Ca4HfTi3Si4O20 [P-1]
functional: PBE0, of the electrons alone, at long wavelengths
birefringence: 0.142
refractive index: 1.898

orthorhombic MnTe₂O₅ [No. 60]
functional: HSE06, on the structure from r²SCAN+U, of the electrons alone, at long wavelengths
birefringence: 0.064
refractive index: 2.028

orthorhombic InSbSe₃ [No. 62]
functional: r²SCAN, of the electrons alone, at long wavelengths
birefringence: 0.377
refractive index: 3.261

monoclinic TiV₂O₇ [No. 5]
functional: r²SCAN+U, of the electrons alone, at long wavelengths
birefringence: 0.224
refractive index: 2.187